formula  system  theory  remark  result
free-standing cubic (P-43m) HfO₂(111) slab with 5 cation layers  with 2 H2O taken up on each face per 44 Å² cell  r2SCAN+rVV10  not checked against measurements; the film left that phase as it relaxed, and what it became depends on the search; sensitive to the arrangement of H  eff. coordination no., cation layer 1 from the higher-vacuum-level side 6.3; eff. coordination no., cation layer 2 from the higher-vacuum-level side 6.5; eff. coordination no., cation layer 3 from the higher-vacuum-level side 6.5; eff. coordination no., cation layer 4 from the higher-vacuum-level side 6.3; eff. coordination no., cation layer 5 from the higher-vacuum-level side 6.0
vacuum-separated ZrO₂ (111) slab containing 5 cation planes and constructed from the non-centrosymmetric orthorhombic structure (space group Pca2_1)  polar axis c, at -1.5% biaxial strain, bare  r2SCAN+rVV10  not checked against measurements  ECoN in cation layer 1 (numbered from the positive face of the polarization) 5.7; ECoN in cation layer 2 (numbered from the positive face of the polarization) 6.6; ECoN in cation layer 3 (numbered from the positive face of the polarization) 6.6; ECoN in cation layer 4 (numbered from the positive face of the polarization) 6.6; ECoN in cation layer 5 (numbered from the positive face of the polarization) 5.6